First-principles data

According to DD-PBE0 on HSE06 geometries, a S–Si defect pair (S_{N}–Si_{Al}) in 2H-AlN (charge +1, spin 1/2, about Cs symmetry, nucleus: Al with 4 N at 1.88 to 1.94 Å, 2.65 Å from the atom with the most spin, mean of 2 alike) (remark: the isotropic part lacks core polarization) has a ²⁷Al Fermi contact coupling A_iso of -12.2 MHz and a ²⁷Al dipolar hyperfine coupling b (A_∥ = a_iso + 2b) of 5.40 MHz. According to DD-PBE0 on HSE06 geometries, Nb on Al's site in alpha-Al2O3 (R-3c) (charge 0, spin 1, about C3 symmetry, nucleus: Al with 6 O at 1.84 to 1.98 Å, 3.57 Å from the atom with the most spin, mean of 3 alike) (remark: the isotropic part lacks core polarization) has a ²⁷Al Fermi contact coupling A_iso of 7.41 MHz and a ²⁷Al dipolar hyperfine coupling b (A_∥ = a_iso + 2b) of 0.69 MHz.